First-principles data

Formula; Space group; System; Theory; Remark; Result
monoclinic Bi₂Sr₄O; No. 11; -; HSE06 + spin-orbit coupling; -; "intrinsic conductivity normalised by the relaxation time τ at 300 K 0.035 ×10¹⁸ per Ω m s; intrinsic conductivity normalised by the relaxation time τ at 600 K 0.37 ×10¹⁸ per Ω m s; intrinsic conductivity normalised by the relaxation time τ at 900 K 1.1 ×10¹⁸ per Ω m s"
C14H14CdN4S2; P21/c; -; r2SCAN+rVV10; -; "avg. on-site spring constant k of Cd 105 N/m; avg. on-site spring constant k of C 799 N/m; avg. on-site spring constant k of N 612 N/m; avg. on-site spring constant k of H 227 N/m; avg. on-site spring constant k of S 224 N/m"
InAlSb2; P-4m2; -; HSE06 + spin-orbit coupling; -; "intrinsic S_aa(600 K) -441 μV/K; intrinsic S_aa(900 K) -304 μV/K; S_c (undoped, 600 K) -457 μV/K; S_c (undoped, 900 K) -289 μV/K"
Janus SnSeS; -; -; r2SCAN + spin-orbit coupling; The undoped crystal's own electrons and holes change the coefficient by 10 μV/K or more up to 10¹⁸ per cm³ at 900 K, and the second set's often at heavier doping and lower temperature too. Those values hang on the gap, and on giving electrons and holes the same relaxation time. r2SCAN usually makes a gap too narrow. HSE06 gives these bands a gap of 1.48 eV; "thermopower S (undoped, T = 600 K) -571 μV/K; thermopower S (undoped, T = 900 K) -423 μV/K"
tetragonal YbClF; No. 129; for T = 300 K; DFT (r2SCAN); -; "phonon frequency below which 50% of the heat is carried for a grain size of 100 nm 65 cm^-1; phonon frequency below which 90% of the heat is carried for a grain size of 100 nm 276 cm^-1"
trigonal MoSc₂Ba₃O₉; No. 164; for T = 300 K; DFT (r2SCAN); -; "50% quantile of the κ_L-weighted phonon frequency distribution 65 cm^-1; 90% quantile of the κ_L-weighted phonon frequency distribution 289 cm^-1"
triclinic Ga₂O₅P; No. 2; -; DFT (r2SCAN); -; "average vibrational frequency of the gallium atoms 211 cm^-1; average vibrational frequency of the phosphorus atoms 649 cm^-1; average vibrational frequency of the oxygen atoms 523 cm^-1"
beta-Zn₂BaAs₂; -; conduction-band electrons; r2SCAN + spin-orbit coupling; The undoped crystal's own electrons and holes change the coefficient by 10 μV/K or more up to 10¹⁹ per cm³ at 300 K, up to 10¹⁹ at 600 K and up to 10²⁰ at 900 K, and the second set's often at heavier doping and lower temperature too. Those values hang on the overlap, and on giving electrons and holes the same relaxation time. r2SCAN can close a real gap. HSE06 gives these bands a gap of 0.27 eV; "peak τ-scaled power factor σS²/τ at 300 K under the constraint abs(S) ≥ 100 μV K⁻¹ 2.6 ×10¹⁰ W/(m K² s); peak τ-scaled power factor σS²/τ at 600 K under the constraint abs(S) ≥ 100 μV K⁻¹ 7.0 ×10¹⁰ W/(m K² s); peak τ-scaled power factor σS²/τ at 900 K under the constraint abs(S) ≥ 100 μV K⁻¹ 13 ×10¹⁰ W/(m K² s)"
tetragonal Hf₂Gd₂O₅S₂; No. 139; -; DFT (r2SCAN); -; specific heat capacity at constant volume c_V (T = 298 K) 0.279 kJ/(kg K)
tetragonal BeCd₃S₄; No. 121; -; DFT (r2SCAN); -; ε(0) 9.1
trigonal TcK₂F₆; No. 164; -; r2SCAN and HSE06; -; "high-frequency relative permittivity 2.21; lattice contribution to the permittivity ε_latt 4.44; index of refraction (n) 1.49; optical birefringence 0.023; sub-bandgap reflectance 0.038; electronic polarizability α_e 9.15 Å³ per formula unit"
monoclinic CrMgF₄; No. 15; -; r2SCAN+U; -; "F_vib including zero-point energy at 50 K 55 meV atom⁻¹; F_vib including zero-point energy at 100 K 53 meV atom⁻¹; F_vib including zero-point energy at 200 K 43 meV atom⁻¹; F_vib including zero-point energy at 298 K 24 meV atom⁻¹; F_vib including zero-point energy at 600 K -72 meV atom⁻¹; F_vib including zero-point energy at 1000 K -256 meV atom⁻¹"
tetragonal Ag₆SiO₈Se; No. 141; free holes; HSE06 + spin-orbit coupling; -; "600 K Seebeck coefficient when doped to 1e+18 carriers per cubic centimeter 604 μV/K; 600 K Seebeck coefficient when doped to 1e+19 carriers per cubic centimeter 409 μV/K; 600 K Seebeck coefficient when doped to 1e+20 carriers per cubic centimeter 217 μV/K; 600 K Seebeck coefficient when doped to 1e+21 carriers per cubic centimeter 51 μV/K"
LaCuO3; Pbcm; at 600 K; DFT (r2SCAN); -; "phonon thermal conductivity (κ_ph) 4.5 W/mK; lattice thermal conductivity κ_l in the absence of isotopic disorder 4.6 W/mK; κ_L at 100 nm grain size 3.1 W/mK; phonon thermal diffusivity D_ph 1.6 mm²/s; volumetric specific heat at constant volume 2.79 MJ/(m³ K); heat-capacity-weighted relative anharmonic linewidth (% of phonon frequency) 3.4"
tetragonal Fe₂La₂BaO₇; No. 139; -; r2SCAN+U and HSE06; -; highest polar LO phonon frequency 655 cm^-1
monoclinic ordered GeSe₁.₅S₀.₅; No. 8; -; r2SCAN+rVV10; without LO-TO splitting; highest optical phonon frequency at Γ 409 cm^-1
tetragonal IrDySi₃; No. 107; conduction-band electrons; hybrid DFT (HSE06); -; "900 K Seebeck coefficient when doped to 1e+18 carriers per cubic centimeter 5 μV/K; 900 K Seebeck coefficient when doped to 1e+19 carriers per cubic centimeter 5 μV/K; 900 K Seebeck coefficient when doped to 1e+20 carriers per cubic centimeter 5 μV/K; 900 K Seebeck coefficient when doped to 1e+21 carriers per cubic centimeter 4 μV/K"
triclinic SnK₂Se₃; No. 2; for T = 300 K; r2SCAN+rVV10; -; "3rd-order/2nd-order force ratio in percent for thermal displacements with classical statistics 23; percentage contribution of four-phonon processes to the scattering of heat-carrying phonons 14; coherence contribution to lattice thermal conductivity in percent 19"
tetragonal ordered Ba₀.₅Sr₀.₅AgSeF; No. 99; conduction-band electrons; HSE06 + spin-orbit coupling; -; "900 K Seebeck coefficient when doped to 1e+18 carriers per cubic centimeter -491 μV/K; 900 K Seebeck coefficient when doped to 1e+19 carriers per cubic centimeter -296 μV/K; 900 K Seebeck coefficient when doped to 1e+20 carriers per cubic centimeter -125 μV/K"
matlockite-type BaHBr; -; for T = 300 K; r2SCAN+rVV10; -; "3rd-order/2nd-order force ratio in percent for thermal displacements with classical statistics 21; percentage contribution of four-phonon processes to the scattering of heat-carrying phonons 20; coherence contribution to lattice thermal conductivity in percent 3"
monoclinic Cd₂Br₃F; No. 12; for T = 300 K; r2SCAN+rVV10; -; "κ_L along a 0.70 W/mK; lattice thermal conductivity along [010] 2.6 W/mK; κ_ph ∥ c 1.4 W/mK"
NaErSe2; R-3m; -; DFT (r2SCAN); -; specific heat capacity at constant volume c_V (T = 298 K) 0.277 kJ/(kg K)
hexagonal Sr₂Li₃C₆O₆N₆F; No. 176; -; DFT (r2SCAN); -; "square root of the c-axis mean-square displacement (MSD) of Li at 298 K 0.131 Å; rms vibrational amplitude of lithium in a direction perpendicular to c at 298 K 0.118 Å; square root of the c-axis mean-square displacement (MSD) of Sr at 298 K 0.094 Å; rms vibrational amplitude of strontium in a direction perpendicular to c at 298 K 0.097 Å; square root of the c-axis mean-square displacement (MSD) of C at 298 K 0.092 Å; rms vibrational amplitude of carbon in a direction perpendicular to c at 298 K 0.080 Å"
tetragonal Ti₃PtSr₄O₁₂; No. 83; -; DFT (r2SCAN); -; "square root of the c-axis mean-square displacement (MSD) of Sr at 298 K 0.083 Å; rms vibrational amplitude of strontium in a direction perpendicular to c at 298 K 0.083 Å; square root of the c-axis mean-square displacement (MSD) of Pt at 298 K 0.045 Å; rms vibrational amplitude of platinum in a direction perpendicular to c at 298 K 0.045 Å; square root of the c-axis mean-square displacement (MSD) of Ti at 298 K 0.071 Å; rms vibrational amplitude of titanium in a direction perpendicular to c at 298 K 0.063 Å"
D022 Ga₃Nb; -; free holes; r2SCAN + spin-orbit coupling; The undoped crystal's own electrons and holes change the coefficient by 10 μV/K or more up to 10²¹ per cm³ at 300 K, up to 10²¹ at 600 K and up to 10²¹ at 900 K, and the second set's often at heavier doping and lower temperature too. Those values, of which some even have their sign reversed, hang on the overlap, and on giving electrons and holes the same relaxation time. HSE06 gives these bands no gap; "900 K Seebeck coefficient when doped to 1e+18 carriers per cubic centimeter 7 μV/K; 900 K Seebeck coefficient when doped to 1e+19 carriers per cubic centimeter 7 μV/K; 900 K Seebeck coefficient when doped to 1e+20 carriers per cubic centimeter 9 μV/K; 900 K Seebeck coefficient when doped to 1e+21 carriers per cubic centimeter 29 μV/K"
trigonal PdLaSbO₆; No. 149; -; DFT (r2SCAN); -; "rms atomic displacement of lanthanum per Cartesian direction at 0 K 0.035 Å; rms atomic displacement of palladium per Cartesian direction at 0 K 0.030 Å; rms atomic displacement of antimony per Cartesian direction at 0 K 0.030 Å; rms atomic displacement of oxygen per Cartesian direction at 0 K 0.056 Å"
orthorhombic RhLaO₃; -; -; DFT (r2SCAN); -; "avg. on-site spring constant k of La 181 N/m; avg. on-site spring constant k of Rh 409 N/m; avg. on-site spring constant k of O 175 N/m"
monoclinic MoTaZn₂O₆; No. 11; -; r2SCAN+U and HSE06; -; "high-frequency relative permittivity 5.23; lattice contribution to the permittivity ε_latt 71.2; index of refraction (n) 2.29; optical birefringence 0.132; sub-bandgap reflectance 0.153; electronic polarizability α_e 15.3 Å³ per formula unit"
monoclinic Y₂O₄; No. 12; free holes; r2SCAN + spin-orbit coupling; -; "600 K Seebeck coefficient when doped to 1e+18 carriers per cubic centimeter 806 μV/K; 600 K Seebeck coefficient when doped to 1e+19 carriers per cubic centimeter 608 μV/K; 600 K Seebeck coefficient when doped to 1e+20 carriers per cubic centimeter 410 μV/K; 600 K Seebeck coefficient when doped to 1e+21 carriers per cubic centimeter 219 μV/K"
monoclinic V₃Sr₂O₉; No. 9; -; r2SCAN+U; -; "energy above the hull (EAH) 0.0 meV atom⁻¹; mass density 4.23 g/cm³"
Tl2BeF4; Pnma; holes; HSE06 + spin-orbit coupling; The holes are so heavy that they may hop rather than move in bands, which the calculation assumes; "highest power factor normalised by the relaxation time at 300 K 11 ×10¹⁰ W/(m K² s); highest power factor normalised by the relaxation time at 600 K 14 ×10¹⁰ W/(m K² s); highest power factor normalised by the relaxation time at 900 K 15 ×10¹⁰ W/(m K² s)"
orthorhombic PtRb₂Te₂; No. 71; for T = 300 K; r2SCAN+rVV10; -; "median mean free path of heat-carrying phonons 21 nm; thermal-conductivity-weighted median phonon group velocity 1.7 km s⁻¹; median relaxation time τ of the heat carriers 11 ps"